wurtzite AlN in P63mc, Mg on Al's site next to Ti on Al's site, charge +1, spin 1/2, about Cs symmetry by PBEsol on HSE06 geometries → net spin on all the Al atoms 0.02 electrons, net spin on all the Mg atoms 0.02 electrons, net spin on all the N atoms 0.96 electrons, net spin on all the Ti atoms 0.00 electrons